[r2SCAN] ZnCdNCl (Pnma): ΔHf = -0.49 eV/atom